Computed values

DFT (PBEsol) run on AgCuF6(11-20) slab (R-3), 7.9 Å film finished: mean nearest-neighbour distance = 1.830 angstrom, film thickness measured between the outermost atomic centers = 7.959 angstrom, min. internuclear distance = 1.724 angstrom
r2SCAN meta-GGA run on Y6BiSb2O6 (Fmmm) (remark: doubtful) finished: density of states within about 0.4 eV of the Fermi energy = 0.142 states/eV per atom
HSE06 hybrid DFT run on Pt3Cu4(100) slab (I4/mmm), 5.5 Å film finished: calculated VBM–CBM gap = 0.00 eV
mBEEF run on La4AgZn2Al(10-10) slab (R-3m), 7.6 Å film finished: density of states within about 0.2 eV of the Fermi energy = 1.060 states/eV per atom
r2SCAN+SOC run on Ra2LuMoO6 (Fm-3m), neutral V_Lu, 40-atom cell finished: density of states within about 0.4 eV of the Fermi energy = 0.159 states/eV per atom
HISS run on tin sesquioxide (C2/m), atomically thin sheet, 2 layers finished: calculated lowest direct band-gap energy E_dir = 3.106 eV
DFT-LDA run on W2V2S5Te3 (P3m1) finished: density of states within about 0.4 eV of the Fermi energy = 0.452 states/eV per atom, spin polarisation in the vicinity of the Fermi level = -8.28 %, maximum local spin moment = 0.470 μB
HSE06 hybrid DFT run on CuIn2AsS2(100) slab (I-4m2), 4.1 Å film finished: conduction band minimum below the vacuum level = 3.91 eV
r2SCAN+SOC run on SrIr2SnSb (P4/nmm), (100) surface, 4.4 Å film finished: vacuum work function = 3.70 eV
r2SCAN meta-GGA run on Sr3VPO8 (R3m) finished: energy of mixing ΔE_mix (reference states: Sr3V2O8 and Sr3P2O8, both in space group R-3m) = 10.11 meV per atom
r2SCAN+D3(BJ) run on 4H(a)-tantalum diselenide, P_Se (site 1 of 4), 1 in 24 finished: substitution energy = 1.44 eV
DFT (PBEsol) run on In6PSb5 (Cm), neutral In vacancy (site 5 of 6), 36-atom cell, from the pure elements (remark: doubtful) finished: ΔEf = 2.11 eV
r2SCAN+rVV10 run on HfCrSi(010) slab (Pnma), 6.8 Å film finished: density of states within about 0.2 eV of the Fermi energy = 0.594 states/eV per atom
MACE-MPA-0 (machine-learned potential) run on CaMgHg2Zn3S7 (Cm) finished: volume per atom = 23.9 Å^3/atom
MACE-MPA-0+D3(BJ) (machine-learned potential) run on Ga3Al3P4As2 (Pm), neutral Al_i, 24-atom cell, from the pure elements finished: ΔEf = 2.20 eV
PET-OMAD-S (machine-learned potential) run on NbW2Se6 (Cm) (remark: doubtful: it includes the strain energy of another functional's geometry) finished: heat of formation = -0.70 eV/atom